{"compound": "Al3RhSc2", "space_group": "P6_3/mmc, No. 194", "method": "r2SCAN", "reflectivity at 450 nm [%]": 43, "reflectivity at 550 nm [%]": 54, "reflectivity at 633 nm [%]": 58, "reflectivity at 650 nm [%]": 57}
{"compound": "La6SbP2Te3", "space_group": "C2/m", "method": "r²SCAN+rVV10", "reflectivity at 450 nm [%]": 31, "reflectivity at 550 nm [%]": 28, "reflectivity at 633 nm [%]": 24, "reflectivity at 650 nm [%]": 23}
{"compound": "PtSrSi2", "space_group": "Cmcm, No. 63", "method": "r2SCAN", "reflectivity at 450 nm [%]": 38, "reflectivity at 550 nm [%]": 43, "reflectivity at 633 nm [%]": 46, "reflectivity at 650 nm [%]": 46}
{"compound": "Sn2InPtBa", "space_group": "Imm2, No. 44", "method": "r2SCAN", "reflectivity at 450 nm [%]": 54, "reflectivity at 550 nm [%]": 51, "reflectivity at 633 nm [%]": 55, "reflectivity at 650 nm [%]": 55}
{"compound": "Tl5SbSe6", "space_group": "C2/m", "method": "r²SCAN+rVV10", "reflectivity at 450 nm [%]": 50, "reflectivity at 550 nm [%]": 48, "reflectivity at 633 nm [%]": 45, "reflectivity at 650 nm [%]": 44}
{"compound": "W6Mo", "space_group": "R-3", "method": "r2SCAN", "reflectivity at 450 nm [%]": 52, "reflectivity at 550 nm [%]": 56, "reflectivity at 633 nm [%]": 55, "reflectivity at 650 nm [%]": 55}
{"compound": "Ti5HfN5", "space_group": "C2/m, No. 12", "method": "r2SCAN", "reflectivity at 450 nm [%]": 57, "reflectivity at 550 nm [%]": 64, "reflectivity at 633 nm [%]": 66, "reflectivity at 650 nm [%]": 66}
{"compound": "Sc4Pt2In5", "space_group": "P2/m", "method": "r2SCAN", "reflectivity at 450 nm [%]": 49, "reflectivity at 550 nm [%]": 54, "reflectivity at 633 nm [%]": 57, "reflectivity at 650 nm [%]": 59}
{"compound": "InCuHf4", "space_group": "P4/mmm, No. 123", "method": "r2SCAN", "reflectivity at 450 nm [%]": 54, "reflectivity at 550 nm [%]": 55, "reflectivity at 633 nm [%]": 53, "reflectivity at 650 nm [%]": 52}
{"compound": "Mg2Sc", "space_group": "I4/mmm, No. 139", "method": "r2SCAN", "reflectivity at 450 nm [%]": 55, "reflectivity at 550 nm [%]": 51, "reflectivity at 633 nm [%]": 55, "reflectivity at 650 nm [%]": 56}
{"compound": "FeB", "space_group": "I4_1/amd, No. 141", "method": "r2SCAN", "reflectivity at 450 nm [%]": 47, "reflectivity at 550 nm [%]": 48, "reflectivity at 633 nm [%]": 48, "reflectivity at 650 nm [%]": 48}
{"compound": "GaLiGe", "space_group": "P6_3mc, No. 186", "method": "r2SCAN", "reflectivity at 450 nm [%]": 63, "reflectivity at 550 nm [%]": 56, "reflectivity at 633 nm [%]": 50, "reflectivity at 650 nm [%]": 50}
{"compound": "YCaSr2S4", "space_group": "P2/m, No. 10", "method": "r2SCAN", "reflectivity at 450 nm [%]": 10, "reflectivity at 550 nm [%]": 6, "reflectivity at 633 nm [%]": 3, "reflectivity at 650 nm [%]": 2}
{"compound": "ZnRh4Hf5", "space_group": "P4/mmm, No. 123", "method": "r2SCAN", "reflectivity at 450 nm [%]": 36, "reflectivity at 550 nm [%]": 50, "reflectivity at 633 nm [%]": 55, "reflectivity at 650 nm [%]": 56}
{"compound": "Cu4Pt15Pd", "space_group": "P4/mmm, No. 123", "method": "r2SCAN", "reflectivity at 450 nm [%]": 68, "reflectivity at 550 nm [%]": 74, "reflectivity at 633 nm [%]": 75, "reflectivity at 650 nm [%]": 75}
{"compound": "Sr2CuAu6Al", "space_group": "C2/m", "method": "r2SCAN", "reflectivity at 450 nm [%]": 56, "reflectivity at 550 nm [%]": 59, "reflectivity at 633 nm [%]": 60, "reflectivity at 650 nm [%]": 61}
{"compound": "CuLaSi2", "space_group": "Cmcm, No. 63", "method": "r2SCAN", "reflectivity at 450 nm [%]": 48, "reflectivity at 550 nm [%]": 54, "reflectivity at 633 nm [%]": 57, "reflectivity at 650 nm [%]": 57}
{"compound": "Nb2Cr3Si", "space_group": "R-3m", "method": "r2SCAN", "reflectivity at 450 nm [%]": 57, "reflectivity at 550 nm [%]": 59, "reflectivity at 633 nm [%]": 60, "reflectivity at 650 nm [%]": 61}
{"compound": "MnV2B2", "space_group": "P4/mbm, No. 127", "method": "r2SCAN", "reflectivity at 450 nm [%]": 56, "reflectivity at 550 nm [%]": 55, "reflectivity at 633 nm [%]": 55, "reflectivity at 650 nm [%]": 55}
{"compound": "Ga6CuRhBa2", "space_group": "R-3m, No. 166", "method": "r2SCAN", "reflectivity at 450 nm [%]": 56, "reflectivity at 550 nm [%]": 59, "reflectivity at 633 nm [%]": 57, "reflectivity at 650 nm [%]": 56}
{"compound": "ZnPtSr", "space_group": "P4/nmm, No. 129", "method": "r2SCAN", "reflectivity at 450 nm [%]": 46, "reflectivity at 550 nm [%]": 61, "reflectivity at 633 nm [%]": 62, "reflectivity at 650 nm [%]": 61}
{"compound": "Al2VHf", "space_group": "P4/mmm, No. 123", "method": "r2SCAN", "reflectivity at 450 nm [%]": 52, "reflectivity at 550 nm [%]": 53, "reflectivity at 633 nm [%]": 55, "reflectivity at 650 nm [%]": 54}
{"compound": "Y2AgZn7", "space_group": "P-4m2", "method": "r2SCAN", "reflectivity at 450 nm [%]": 42, "reflectivity at 550 nm [%]": 59, "reflectivity at 633 nm [%]": 72, "reflectivity at 650 nm [%]": 73}
{"compound": "Al3Pt5La2", "space_group": "Ibam, No. 72", "method": "r2SCAN", "reflectivity at 450 nm [%]": 45, "reflectivity at 550 nm [%]": 49, "reflectivity at 633 nm [%]": 57, "reflectivity at 650 nm [%]": 57}
{"compound": "ZnIrZr6", "space_group": "R-3, No. 148", "method": "r2SCAN", "reflectivity at 450 nm [%]": 58, "reflectivity at 550 nm [%]": 64, "reflectivity at 633 nm [%]": 63, "reflectivity at 650 nm [%]": 63}
{"compound": "Rh6Mo5W", "space_group": "Cmmm, No. 65", "method": "r2SCAN", "reflectivity at 450 nm [%]": 66, "reflectivity at 550 nm [%]": 66, "reflectivity at 633 nm [%]": 66, "reflectivity at 650 nm [%]": 66}
{"compound": "U3ScSb5", "space_group": "P63/mcm", "method": "r²SCAN+rVV10", "reflectivity at 450 nm [%]": 49, "reflectivity at 550 nm [%]": 52, "reflectivity at 633 nm [%]": 51, "reflectivity at 650 nm [%]": 51}
{"compound": "IrSc3O", "space_group": "R-3c, No. 167", "method": "r2SCAN", "reflectivity at 450 nm [%]": 42, "reflectivity at 550 nm [%]": 37, "reflectivity at 633 nm [%]": 37, "reflectivity at 650 nm [%]": 37}
{"compound": "SnLiRbSb2", "space_group": "I-4m2, No. 119", "method": "r²SCAN+rVV10", "reflectivity at 450 nm [%]": 42, "reflectivity at 550 nm [%]": 36, "reflectivity at 633 nm [%]": 33, "reflectivity at 650 nm [%]": 33}
{"compound": "MgRhPd2B", "space_group": "P4/mmm", "method": "r2SCAN", "reflectivity at 450 nm [%]": 63, "reflectivity at 550 nm [%]": 67, "reflectivity at 633 nm [%]": 63, "reflectivity at 650 nm [%]": 62}
{"compound": "NiMoWP3", "space_group": "C2/m, No. 12", "method": "r2SCAN", "reflectivity at 450 nm [%]": 48, "reflectivity at 550 nm [%]": 52, "reflectivity at 633 nm [%]": 52, "reflectivity at 650 nm [%]": 52}
{"compound": "Ru4V3Ta", "space_group": "R-3m, No. 166", "method": "r2SCAN", "reflectivity at 450 nm [%]": 61, "reflectivity at 550 nm [%]": 58, "reflectivity at 633 nm [%]": 58, "reflectivity at 650 nm [%]": 58}